[RPBE on rescaled r2SCAN geometries] titanium mononitride (Fm3̄m), freestanding 0.64 nm thick membrane with (100) surface orientation, made, thickness: 3 atomic layers, top-side adsorbate: ordered N at 5.6 atoms/nm², temperature: 300 K, transport direction: [011] (remark: not checked against measurements): ballistic conductance per unit width = 7.24 G₀/nm, Sharvin conductance per unit cross section G_Sh/A = 0.875 ×10¹⁵ S/m², ballistic conductance per unit area normalised by its bulk value = 0.712, relative conductivity σ/σ_bulk (constant-τ approximation, same τ for both) = 0.586, ballistic conductance normalised by that of the bare film for the same transport direction = 0.752
[r2SCAN with semicore states] amorphous InGaZnO₄, 24 Zn atoms, defect-free quenched configuration #4 (remark: such values missed their lab check; a learned potential made the glass): absolute zinc-67 quadrupolar coupling C_Q averaged over all zinc atoms = 24.3 MHz, mean absolute ⁶⁷Zn C_Q of the 21 ZnO4 sites = 23.1 MHz